First-principles data

## shorted thin-film capacitor of wurtzite-structured AlN(0001) with O-terminated IrO2(101) as top and bottom electrodes, 8 cation planes thick, rutile IrO2 strained to fit the film, single domain, polarized from bottom to top, with one N moved from the film's outermost layer into the electrode at the top interface, one per 50 Å², neutral cell
r²SCAN+rVV10 results
remark: not checked against measurements; an electrode reconstructed; the vacancy moved or changed its form; the defect is spread over several sites
N transfer energy from the film into the electrode: -0.39 eV
number of electrons accepted from the defect by the atoms of the bottom electrode itself, from Bader charge analysis: 0.03
electrons transferred from defect to top-electrode atoms (Bader): 1.46
Bader charge of the moved N: -0.73 e
depth of the moved N past the electrode's first metal plane: 0.83 Å

## shorted thin-film capacitor of wurtzite-structured Al0.67Sc0.33N(0001) with Si-terminated CoSi2(111) as top and bottom electrodes, 8 cation planes thick, ordered alloy with zigzag chains of the rarer cation, fluorite-type CoSi2 strained to fit the film, abrupt single-domain model, polarized from bottom to top, with one N moved from the film's outermost layer into the electrode at the top interface, one per 83 Å², neutral cell
r²SCAN+rVV10 results
remark: not checked against measurements; an electrode reconstructed
N transfer energy from the film into the electrode: 4.63 eV
number of electrons accepted from the defect by the atoms of the bottom electrode itself, from Bader charge analysis: -0.13
electrons transferred from defect to top-electrode atoms (Bader): -1.35
Bader charge of the moved N: -2.18 e
depth of the moved N past the electrode's first metal plane: 2.61 Å

## wurtzite-phase AlN(0001) layer between two tungsten (110) contacts held at the same potential, 8 cation planes thick, bcc W strained to fit the film, abrupt single-domain model, polarized from bottom to top, with one N moved from the film's outermost layer into the electrode at the bottom interface, one per 42 Å², neutral cell
PBEsol on r²SCAN+rVV10 geometries results
remark: not checked against measurements
N transfer energy from the film into the electrode: 3.05 eV